crystal; case; method; remark; vacuum-aligned CBM at fractional position 0.56 along Γ→K (top-side vacuum reference) [eV]; contribution of layer 1 from the bottom to the conduction band minimum [%]; contribution of layer 2 from the bottom to the conduction band minimum [%]; contribution of layer 3 from the bottom to the conduction band minimum [%]; contribution of layer 4 from the bottom to the conduction band minimum [%]; contribution of layer 5 from the bottom to the conduction band minimum [%]
5-layer stack of WSe2 in AbA CaC AbA BcB CaC stacking; sites lettered from the bottom, anions in capitals; r2SCAN+rVV10; not checked against measurements; -3.913; 14; 40; 31; 12; 2